Simulation summary

When the reaction Si-F + HBr → Si-Br + HF of one molecule with one Si-F bond in FSG dielectric (SiOF) with [F] = 7 at.% (Si36F8O68) (at one 1.58 Å bond picked for a low transition state, with the attacked Si bonded to 1 F and 3 O, and the leaving F to 1 Si, with the molecule beside it, before it reacts) is calculated with r2SCAN+rVV10 (remark: the glass is a bond-switching model), the Si–F distance (attacked atom to leaving atom) is 1.58 Å, the Si···Br separation of the attacked centre and the guest molecule's Br is 5.12 Å, the separation between the incoming molecule's Br and the transferred H is 1.43 Å and the F···H distance (leaving atom to transferred atom) is 2.32 Å.